Formula & System & Method & Remark & Solution energy (from the free gas, negative if bound) [eV] \\
\hline
amorphous-phase WO3 & one Ar atom, site of lowest insertion energy in one supercell, nearest atom of the unperturbed glass 3.15 Å from its center, tightest contact Ar–O 3.19 Å & r2SCAN on r2SCAN+rVV10 geometries & not checked against measurements; a learned potential made the glass; its cells are open ones, with large voids & -0.07 \\